Calculated properties

Within DFT-r2SCAN, an O vacancy near the interface of SiO2 on Si3N4 (0.2 Å into the amorphous SiO2 from interface 2, at a site bonded to 2 Si) (remark: one site in one model; shallow levels aren't counted) is found to have a stable charge across the gap of amorphous Si3N4 of 0.00 e.